DFT results

## sample of MoS₂ with 10^18.5 P and 10^16.6 O dopant atoms per cubic centimeter that was grown at 1100 °C (anion share 1, hydrogen pressure 10^−4 bar) before annealing at 600 °C
Our DFT code (r²SCAN) results
remark: hydrogen from H2 or its compound with the anion, whichever gives it the lower chemical potential; in holes, at the solubility limit
log10 of the doping limit per cm³: 14.49

## 4H polytype of SiC containing 10^18 Al dopant atoms/cm³ after growth at 2025 °C in a 10^−0.5 bar hydrogen ambient with anion share 1
Our DFT code (r²SCAN) results
remark: hydrogen from H2 or its compound with the anion, whichever gives it the lower chemical potential; in holes, at the solubility limit
log10 of the doping limit per cm³: 20.50

## Si:Ga ([Ga] = 10^18.5 cm⁻³) grown at 1200 °C
VASP (PBEsol) results
remark: in holes, at the solubility limit
log10 of the doping limit per cm³: 20.35

## BP grown at 900 °C (anion share 0) with Be at a doping level of 10^18.8 cm⁻³
VASP (PBEsol with hybrid band edges) results
remark: in holes, at the solubility limit
log10 of the doping limit per cm³: 18.09

## GaSe, doped with 10^17.8 cm⁻³ Zn, grown at 900 °C with anion share 0.9
VASP (PBEsol with hybrid band edges) results
remark: in holes, at the solubility limit
log10 of the doping limit per cm³: 15.57

## GaAs grown at 900 °C (anion share 0.5) with Be at a doping level of 10^20.4 cm⁻³
VASP (PBEsol with hybrid band edges) results
remark: in holes, at the solubility limit
log10 of the doping limit per cm³: 20.10

## GaAs grown at 875 °C (anion share 0.5) with Cd at a doping level of 10^16.1 cm⁻³
Our DFT code (r²SCAN) results
remark: in holes, at the solubility limit
log10 of the doping limit per cm³: 19.85

## Be-doped SiGe (10% Ge, [Be] = 10^20.2 cm⁻³) grown at 850 °C
VASP (PBEsol) results
remark: in holes, at the solubility limit
log10 of the doping limit per cm³: 16.76

## ZnTe grown in a hydrogen ambient (10^−1 bar, 1000 °C, anion share 0.45) with As at a doping level of 10^18.3 cm⁻³ and given a post-growth anneal at 500 °C
VASP (PBEsol) results
remark: in holes, at the solubility limit
log10 of the doping limit per cm³: 20.29

## MoSe₂ grown at 700 °C (anion share 0.65) with Nb at a doping level of 10^20.3 cm⁻³
Our DFT code (r²SCAN) results
remark: in holes, at the solubility limit
log10 of the doping limit per cm³: 20.65

## WSe2, doped with 10^19.5 cm⁻³ Nb, grown at 700 °C with anion share 0.5
VASP (PBEsol) results
remark: in holes, at the solubility limit
log10 of the doping limit per cm³: 20.99

## InP incorporating 15% AlP and 10^18.3 magnesium atoms per cm³, grown at 720 °C with anion share 0.75 under a hydrogen pressure of 10^−1 bar and subsequently heat-treated at 550 °C
Our DFT code (r²SCAN) results
remark: in holes, at the solubility limit
log10 of the doping limit per cm³: 18.69

## Si with 10% Ge, doped with 10^19.55 cm⁻³ Ga, grown at 900 °C
VASP (PBEsol with hybrid band edges) results
remark: in holes, at the solubility limit
log10 of the doping limit per cm³: 19.64

## WS₂ grown in a hydrogen ambient (10^−0.5 bar, 675 °C, anion share 0.6) with Nb at a doping level of 10^15.3 cm⁻³ and given a post-growth anneal at 650 °C
VASP (PBEsol with hybrid band edges) results
remark: hydrogen from H2 or its compound with the anion, whichever gives it the lower chemical potential; in holes, at the solubility limit
log10 of the doping limit per cm³: 19.31

## Ge:Ga ([Ga] = 10^20.1 cm⁻³) grown at 700 °C
VASP (PBEsol with hybrid band edges) results
remark: in holes, at the solubility limit
log10 of the doping limit per cm³: 20.49

## GaAs grown in a hydrogen ambient (10^−2 bar, 930 °C, anion share 0) with Mg at a doping level of 10^16.87 cm⁻³ and given a post-growth anneal at 500 °C
HSE (33% exact exchange) defect energies in mass action results
remark: in holes, at the solubility limit
log10 of the doping limit per cm³: 18.73